{"compound": "CH3C(CH2)NC(CH3)N adsorbed on the Al/Ni-terminated NiAl(110) surface", "method": "r2SCAN+rVV10//rev-vdW-DF2", "remark": "the same calculation in rev-vdW-DF2 missed its lab check", "formation energy (against CH4(g), NH3(g) and H2(g)) [eV]": 5.47}
{"compound": "Ta-site vacancy in a-Ta36Si14N50", "system": "averaged over sites", "method": "r2SCAN", "remark": "not checked against measurements; a learned potential made the glass; only 1 site gave a value; sites were chosen for an easy hop of the host's atom", "formation energy (against bulk Ta) [eV]": 2.25}
{"compound": "NH2/CoSi2(111) (Si-terminated)", "method": "rev-vdW-DF2", "remark": "this method missed its lab check", "formation energy (against NH3(g) and H2(g)) [eV]": -0.86}
{"compound": "oxygen interstitial (O_i) in a-In-Ga-Zn-O with In:Ga:Zn = 5:1:3", "system": "at a site where it rests at charge 0 as a peroxide ion, with O bonded to Ga at 1.87 Å, In at 2.20 Å, and O bonded to Zn at 1.98 Å, Zn at 2.07 Å, Fermi level at the conduction band minimum, against ½O2", "method": "HSE06", "remark": "a learned potential made the glass; not checked against measurements, and a related check on crystals missed; one site in one model", "formation energy (charge 0) [eV]": 1.12, "formation energy (charge -2) [eV]": 0.09}
{"compound": "BHN(C(CH3)(NCH3))(CH3) adsorbed on Ru(10-15)", "method": "optB88-vdW//rev-vdW-DF2", "remark": "the same calculation in rev-vdW-DF2 missed its lab check; a bond is so stretched that an adsorbate may be little more than its pieces", "formation energy (against BH3(g), NH3(g), CH4(g) and H2(g)) [eV]": -0.02}
{"compound": "HCOO adsorbed on Ir(211)", "method": "RPBE//rev-vdW-DF2", "remark": "the same calculation in rev-vdW-DF2 missed its lab check", "formation energy (against H2O(g), CH4(g) and H2(g)) [eV]": 1.18}
{"compound": "one H atom captured in an O vacancy in a-InGaZnO_x (In:Ga:Zn = 4:2:3)", "system": "mean over sites, EF = E_CBM, vs. ½O2 and ½H2", "method": "r2SCAN", "remark": "a learned potential made the glass; not checked against measurements", "formation energy (charge +1) [eV]": 3.00}
{"compound": "F on O's site in amorphous InGaZnO4", "system": "at an O site originally bonded to Ga at 1.82 Å, In at 2.10 Å, In at 2.11 Å, Fermi level at the conduction band minimum, against ½F2 and ½O2", "method": "HSE06", "remark": "a learned potential made the glass; not checked against measurements; one site in one model; includes a lasting rearrangement of the glass", "formation energy (charge -1) [eV]": 0.55}
{"compound": "an interstitial N2 molecule in amorphous In-Ga-Zn oxide (In:Ga:Zn = 3:1:2)", "system": "at a site beside a void where it rests at charge 0 as an N2 molecule, with N bonded to no metal, and N bonded to no metal, Fermi level at the conduction band minimum, against N2 gas", "method": "r2SCAN", "remark": "a learned potential made the glass; not checked against measurements; without dispersion; one site in one model", "formation energy (charge 0) [eV]": -0.09}
{"compound": "F_i in a-In-Ga-O (In:Ga = 1:5)", "system": "site where it relaxes to a fluoride ion in charge state -1, F coordinated to two Ga atoms at 2.03 and 2.09 Å, EF at the CBM, relative to ½F2", "method": "HSE06 (relaxed in HSE06)", "remark": "a learned potential made the glass; not checked against measurements; one site in one model", "formation energy (charge -1) [eV]": -3.20}
{"compound": "TiBr2 on Si-terminated TiSi(210) (b < c < a setting)", "method": "RPBE//rev-vdW-DF2", "remark": "the same calculation in rev-vdW-DF2 missed its lab check", "formation energy (against Ti(s), HBr(g) and H2(g)) [eV]": -3.30}
{"compound": "Mo(PhEt) adsorbed on Mo(111)", "system": "PhEt: ethylbenzene", "method": "rev-vdW-DF2", "remark": "this method missed its lab check", "formation energy (against Mo(s), CH4(g) and H2(g)) [eV]": 5.14}